Computed values

Task: estimate the DFT-LDA result for a freestanding sheet of Ge₄NBr₄Cl (remark: doubtful).
Answer: conduction band minimum below the vacuum level 3.9 eV

Task: estimate the r2SCAN meta-GGA result for a freestanding sheet of VCrCl₆ (uniaxial strain ε_yy = -0.5%, y in-plane and ⊥ shortest lattice vector).
Answer: conduction band minimum below the vacuum level 5.8 eV

Q: What does DFT (PBEsol) give for a freestanding sheet of ZrSSe (remark: doubtful)?
A: The conduction band minimum below the vacuum level is 5.2 eV.

Q: What does HSE06@PBE give for a sheet of Zn2NBr (-2% biaxial strain in its plane) (remark: doubtful)?
A: The conduction band minimum below the vacuum level is 3.3 eV.

Task: estimate the DFT (PBEsol) result for a freestanding sheet of MoSSe (remark: doubtful).
Answer: conduction band minimum below the vacuum level 4.3 eV

Task: estimate the DFT-LDA result for a freestanding sheet of Ga₂TeSe (remark: doubtful).
Answer: conduction band minimum below the vacuum level 3.9 eV

Q: What does DFT (PBEsol) give for a freestanding sheet of In₄Ga₂Se₅S (strained -0.75% along both in-plane axes) (remark: doubtful)?
A: The conduction band minimum below the vacuum level is 4.2 eV.

Q: What does PBE0@PBE give for a freestanding sheet of Al₄TeSe₂S (uniaxial strain ε_yy = +1%, y in-plane and ⊥ shortest lattice vector) (remark: doubtful)?
A: The conduction band minimum below the vacuum level is 3.2 eV.